Computed values

When MoO2Br2 (g) + 3 H2 (g) = Mo (s) + 2 HBr (g) + 2 H2O (g) is calculated with RPBE//rev-vdW-DF2 (remark: this method missed its lab check, putting depositions too far uphill), the electronic reaction energy is 0.88 eV, the reaction free energy with each gas at 1 bar (200 °C) is 1.06 eV, the reaction free energy with each gas at 1 bar (300 °C) is 1.03 eV and the reaction free energy with each gas at 1 bar (400 °C) is 1.00 eV.

When the reaction Ru(tmm)(CO)3(g) + 1/4 chd(g) → Ru(s) + 2/3 C6H6(g) + CH3CCH(g) + 3/2 CO2(g) (chd: 1,3-cyclohexadiene, tmm: trimethylenemethane) is calculated with optB88-vdW//rev-vdW-DF2 (remark: this method missed its lab check, putting depositions too far uphill), the electronic reaction energy is 0.20 eV, the reaction free energy with each gas at 1 bar (200 °C) is -1.07 eV, the reaction free energy with each gas at 1 bar (300 °C) is -1.32 eV and the reaction free energy with each gas at 1 bar (400 °C) is -1.57 eV.

We ran rev-vdW-DF2 on the reaction 1/2 [IrCl3]2(g) + 1/2 SiH3N(CH3)2(g) → Ir(s) + 1/2 SiHCl3(g) + 1/2 CH3NCH2(g) + 3/2 HCl(g) (remark: this method missed its lab check, putting depositions too far uphill) and found that its electronic reaction energy is -2.38 eV, its reaction free energy with each gas at 1 bar (200 °C) is -3.42 eV, its reaction free energy with each gas at 1 bar (300 °C) is -3.61 eV and its reaction free energy with each gas at 1 bar (400 °C) is -3.81 eV.

We ran RPBE//rev-vdW-DF2 on the reaction Rh(MeCp)(chd)(g) → Rh(s) + cyclo[C(CH2)CHCHCHCH](g) + C6H6(g) + 3/2 H2(g) (chd: 1,3-cyclohexadiene) (remark: this method missed its lab check, putting depositions too far uphill) and found that its electronic reaction energy is 0.84 eV, its reaction free energy with each gas at 1 bar (200 °C) is -1.21 eV, its reaction free energy with each gas at 1 bar (300 °C) is -1.56 eV and its reaction free energy with each gas at 1 bar (400 °C) is -1.92 eV.

When the reaction TaCl5(g) + 3/2 [AlCl3]2(g) + 7 H2(g) → Al3Ta(s) + 14 HCl(g) is calculated with optB88-vdW//rev-vdW-DF2 (remark: this method missed its lab check, putting depositions too far uphill), the electronic reaction energy is 14.83 eV, the reaction free energy with each gas at 1 bar (200 °C) is 11.65 eV, the reaction free energy with each gas at 1 bar (300 °C) is 11.00 eV and the reaction free energy with each gas at 1 bar (400 °C) is 10.35 eV.

We ran RPBE//rev-vdW-DF2 on the reaction Ta(CH3O)5(g) + Si2H6(g) → TaSi2(s) + 5 CO(g) + 21/2 H2(g) (remark: this method missed its lab check, putting depositions too far uphill) and found that its electronic reaction energy is 8.87 eV, its reaction free energy with each gas at 1 bar (200 °C) is -1.13 eV, its reaction free energy with each gas at 1 bar (300 °C) is -2.80 eV and its reaction free energy with each gas at 1 bar (400 °C) is -4.49 eV.

When the reaction 4/3 Al(N(CH3)2)3(g) + 1/2 [RhCl(CO)2]2(g) → RhAl(s) + 1/3 AlCl3(g) + 4 CH3NCH2(g) + 2 CO(g) + 2 H2(g) is calculated with optB88-vdW//rev-vdW-DF2 (remark: this method missed its lab check, putting depositions too far uphill), the electronic reaction energy is 4.41 eV, the reaction free energy with each gas at 1 bar (200 °C) is -0.98 eV, the reaction free energy with each gas at 1 bar (300 °C) is -1.93 eV and the reaction free energy with each gas at 1 bar (400 °C) is -2.88 eV.

When the reaction Co(acac)2(g) + 2 SiH3CH3(g) → CoSi2(s) + 4 C2H2(g) + 4 CO(g) + 9 H2(g) (acac: acetylacetonate) is calculated with r2SCAN+rVV10//rev-vdW-DF2 (remark: this method missed its lab check, putting depositions too far uphill), the electronic reaction energy is 17.40 eV, the reaction free energy with each gas at 1 bar (200 °C) is 6.33 eV, the reaction free energy with each gas at 1 bar (300 °C) is 4.43 eV and the reaction free energy with each gas at 1 bar (400 °C) is 2.50 eV.

We ran RPBE//rev-vdW-DF2 on the reaction 4/9 RhAl(s) + AlH(CH3)2(g) → 2/9 Rh2Al5(s) + 1/12 Al4C3(s) + 7/4 CH4(g) (remark: this method missed its lab check, putting depositions too far uphill) and found that its electronic reaction energy is -1.73 eV, its reaction free energy with each gas at 1 bar (200 °C) is -1.73 eV, its reaction free energy with each gas at 1 bar (300 °C) is -1.75 eV and its reaction free energy with each gas at 1 bar (400 °C) is -1.77 eV.

We ran RPBE//rev-vdW-DF2 on the reaction Sc(MeCp)3(g) + 9/4 [AlH(CH3)2]2(g) → Al3Sc(s) + 3/2 Al(CH3)3(g) + 3 cyclo[C(CH2)CHCHCHCH](g) + 3/2 H2(g) + 9/2 CH4(g) (remark: this method missed its lab check, putting depositions too far uphill) and found that its electronic reaction energy is 2.37 eV, its reaction free energy with each gas at 1 bar (200 °C) is -2.32 eV, its reaction free energy with each gas at 1 bar (300 °C) is -3.24 eV and its reaction free energy with each gas at 1 bar (400 °C) is -4.14 eV.

When the reaction 2 Ni(CH2CHCH2)Cp(g) + 1/2 Si2Cl6(g) + 11/10 H2(g) → Ni2Si(s) + 16/5 CpH(g) + 3 HCl(g) is calculated with RPBE//rev-vdW-DF2 (remark: this method missed its lab check, putting depositions too far uphill), the electronic reaction energy is -0.01 eV, the reaction free energy with each gas at 1 bar (200 °C) is -1.92 eV, the reaction free energy with each gas at 1 bar (300 °C) is -2.29 eV and the reaction free energy with each gas at 1 bar (400 °C) is -2.64 eV.

We ran optB88-vdW//rev-vdW-DF2 on the reaction TiI4(g) + 4 SiH2I2(g) → TiSi2(s) + 2 SiI2(g) + 8 HI(g), per TiI4 consumed (remark: this method missed its lab check, putting depositions too far uphill) and found that its electronic reaction energy is 8.27 eV, its reaction free energy with each gas at 1 bar (200 °C) is 4.79 eV, its reaction free energy with each gas at 1 bar (300 °C) is 4.15 eV and its reaction free energy with each gas at 1 bar (400 °C) is 3.51 eV.

We ran rev-vdW-DF2 on the reaction Ni(iPr-dad)2(g) + 3 Al(N(CH3)2)3(g) → NiAl3(s) + 3 HN(CH3)2(g) + 6 CH3CCH(g) + 10 HCN(g) + 31/2 H2(g) (iPr-dad: 1,4-diisopropyl-1,4-diazabutadiene) (remark: this method missed its lab check, putting depositions too far uphill) and found that its electronic reaction energy is 34.45 eV, its reaction free energy with each gas at 1 bar (200 °C) is 8.13 eV, its reaction free energy with each gas at 1 bar (300 °C) is 3.60 eV and its reaction free energy with each gas at 1 bar (400 °C) is -0.94 eV.

When the reaction MoH2Cp2(g) + 4 SiH3Cl(g) → MoSi2(s) + CpH(g) + 2 SiCl2(g) + 5/2 C2H2(g) + 13/2 H2(g) is calculated with optB88-vdW//rev-vdW-DF2 (remark: this method missed its lab check, putting depositions too far uphill), the electronic reaction energy is 6.54 eV, the reaction free energy with each gas at 1 bar (200 °C) is 1.52 eV, the reaction free energy with each gas at 1 bar (300 °C) is 0.58 eV and the reaction free energy with each gas at 1 bar (400 °C) is -0.37 eV.

When the reaction Pt(acac)2(g) + SiH3CH3(g) → PtSi(s) + 2 CH3C(O)CHCCH2(g) + HCHO(g) + 2 H2(g) + H2O(g) (acac: acetylacetonate) is calculated with rev-vdW-DF2 (remark: this method missed its lab check, putting depositions too far uphill), the electronic reaction energy is 2.88 eV, the reaction free energy with each gas at 1 bar (200 °C) is -0.61 eV, the reaction free energy with each gas at 1 bar (300 °C) is -1.24 eV and the reaction free energy with each gas at 1 bar (400 °C) is -1.87 eV.

When the reaction 5/2 [Al(N(CH3)2)3]2(g) + TiF4(g) → TiAl(s) + 4 AlF(g) + 15/2 HN(CH3)2(g) + 15/2 CH3NCH2(g) is calculated with optB88-vdW//rev-vdW-DF2 (remark: this method missed its lab check, putting depositions too far uphill), the electronic reaction energy is 23.43 eV, the reaction free energy with each gas at 1 bar (200 °C) is 9.88 eV, the reaction free energy with each gas at 1 bar (300 °C) is 7.28 eV and the reaction free energy with each gas at 1 bar (400 °C) is 4.70 eV.